DFT results

crystal  space group  functional  density [g/cm^3]  E<sub>hull</sub> (compound itself excluded from the hull) [meV atom⁻¹]  E<sub>coh</sub> [eV per atom]
AsTeSe  C2/m, monoclinic  r²SCAN+rVV10  5.52  38  2.80